Calculated properties

Formula, Method, Remark, 0 K bond dissociation energy [eV]
gas-phase dissociation AlH(NEtMe2) → AlH + NEtMe2, B2GP-PLYP-D3(BJ)//ωB97X-D3(BJ), not checked against measurements, 0.74
gas-phase dissociation Ni(EtCp)(OH) → Ni(EtCp) + OH, ωB97M-V//ωB97X-D3(BJ), not checked against measurements, 4.03
dissociation of CdH2 into CdH and H in the gas phase, ωB97M-V//ωB97X-D3(BJ), not checked against measurements, 3.12
dissociation of GeCl3Br into GeCl3 and Br in the gas phase, CCSD(T)//ωB97X-D3(BJ), not checked against measurements, 3.22